First-principles data

[r²SCAN] interstitial O in amorphous InGaZnO4 of low density (4.75 g/cm³), charge -2, as an oxide ion, with O bonded to Ga at 1.99 Å, Zn at 2.02 Å, Zn at 2.10 Å, In at 2.18 Å (remark: a learned potential made the glass): highest local vibrational mode frequency of the defect (harmonic, frozen host) = 491 1/cm, Bader charge on that O atom = -1.30 e
[r²SCAN] nitrogen substituting for oxygen in amorphous indium gallium zinc oxide (In:Ga:Zn = 10:1:1), charge -1, as a nitride ion, with N bonded to In at 2.05 Å, In at 2.09 Å, In at 2.12 Å (remark: a learned potential made the glass; in a larger cell the conduction band may take its electrons): highest local vibrational mode frequency of the defect (harmonic, frozen host) = 674 1/cm, Bader charge on that N atom = -1.46 e